{"compound": "YLuO3", "space_group": "R-3", "system": "Sr substituting for Y, 1 in 6", "method": "r2SCAN meta-GGA", "total spin magnetic moment of the cell [μ_B]": 1, "maximum local spin moment [μ_B]": 0.151}
{"compound": "chalcopyrite ZnSnP₂", "system": "Co incorporated on the Sn sublattice, 1 in 8", "method": "PBEsol+SOC", "total spin magnetic moment of the cell [μ_B]": 0.997, "maximum local spin moment [μ_B]": 0.754, "maximum absolute m_orb over all atomic sites [μ_B]": 0.029}
{"compound": "Zr₃TiO₈", "space_group": "P-43m", "system": "N incorporated on the O sublattice (4-fold site), 6.25% N", "method": "GGA-PBEsol", "total spin magnetic moment of the cell [μ_B]": 1, "maximum local spin moment [μ_B]": 0.410}
{"compound": "YVO₄", "space_group": "I4₁/amd", "system": "Rh incorporated on the Y sublattice, 1 in 6", "method": "GGA-PBEsol", "total spin magnetic moment of the cell [μ_B]": 4, "maximum local spin moment [μ_B]": 2.540}